Calculated properties

formula	system	functional	remark	mean magnitude of the ²H quadrupolar coupling constant C_Q over 16 sites [MHz]	minimum magnitude of the ²H quadrupolar coupling constant C_Q over 16 sites [MHz]	²H quadrupole coupling e²qQ/h (C_Q), largest magnitude among 16 sites [MHz]	²H C_Q magnitude std. dev. (1σ, 16 sites) [MHz]	average of abs(C_Q) for hydrogen-2 over the 6 sites where it is bound to 1 Ga [MHz]	⟨abs(C_Q)⟩ of ²H over 3 sites bonded to 1 Ga and 1 Zn [MHz]
a-InGaZnO (In:Ga:Zn = 1:4:1)	H on metal at an O vacancy holding two H (charge 0)	DFT (r2SCAN)	such values missed their lab check, which had only other elements; a learned potential made the glass; some sites include a lasting rearrangement of the glass	0.070	0.040	0.097	0.016	0.075	0.070